Crystal  Symmetry  Case  Theory  Result
cesium hexachlorogermanate  -  (111) slab, roughly 11 Å in thickness, outermost Cs sites occupied by Cu  DFT-HSE06  EA 6.28 eV
In₂Al₄PAs₅  Pm, #6  -  DFT-r2SCAN  average volume per atom 24.1 Å^3/atom